Sc2InAl3N6 in P31m, (10-10) surface, 14.8 Å film by DFT-PBEsol -> computed energy gap 2.09 eV
(0001) ilmenite-type lithium niobate surface in R3̄, No. 148, 18.9 Å film by HSE06@PBE -> computed energy gap 5.92 eV; vs lab value: bulk LiNbO3 (R3c): band gap 4.0 eV (approximate value)
(112̄0) TiTl₂F₆ surface in P3̄m1, No. 164, 5.9 Å film by DFT-PBEsol -> computed energy gap 3.96 eV
GaBAsN in Cm, No. 8 by PBE0 -> computed energy gap 2.46 eV